- Y2PdZn4Ga3 intermetallic [P-4m2, no. 115]: DFT-r2SCAN spectral reflectance R(λ) at 450 nm 47 %, spectral reflectance R(λ) at 550 nm 50 %, spectral reflectance R(λ) at 633 nm 55 %, spectral reflectance R(λ) at 650 nm 57 %
- AgGaCr2O8 [P-3]: DFT-r2SCAN splitting of the top two valence bands 0.00 eV
- calcium gallium aluminum selenide (CaGaAlSe4) [P4/nbm, no. 125]: r2SCAN+rVV10 energy above the convex hull 13 meV/atom, atomization energy per atom 4.10 eV/atom, ρ 4.34 g/cc
- potassium chromium chloride (K4CrCl6) [P4/mnc, no. 128]: r2SCAN+U+rVV10 enthalpy of formation -1.99 eV/atom
- Li3Pd3Al2 intermetallic [R3m, no. 160]: DFT-r2SCAN orbital-resolved DOS at E_F for Pd 4d (eV⁻¹ per Pd atom) 0.20, orbital-resolved DOS at E_F for Al 3p (eV⁻¹ per Al atom) 0.66
- LaIr2In7 [I4/mmm]: DFT-r2SCAN principal component of the electric field gradient at the lanthanum site 2.94 ×10²¹ V/m², La quadrupolar asymmetry parameter η_Q 0.00, magnitude of C_Q(La) 14.7 MHz, highest La NQR frequency 3.14 MHz
- LiSbO3 [Pnna, no. 52]: DFT-r2SCAN Sb 5s electron count per atom (filled states) 0.7, mean energy of the filled antimony 5s states measured from the valence band edge -7.88 eV, Sb 5p electron count per atom (filled states) 1.1, mean energy of the filled antimony 5p states measured from the valence band edge -4.42 eV, O 2p electron count per atom (filled states) 5.1, mean energy of the filled oxygen 2p states measured from the valence band edge -2.24 eV
- Hg2ZnF8 [P-1]: r2SCAN+rVV10 Hg 5d electron count per atom (filled states) 9.5, mean energy of the filled mercury 5d states measured from the valence band edge -4.98 eV, Zn 3d electron count per atom (filled states) 9.9, mean energy of the filled zinc 3d states measured from the valence band edge -3.68 eV, F 2p electron count per atom (filled states) 5.6, mean energy of the filled fluorine 2p states measured from the valence band edge -2.70 eV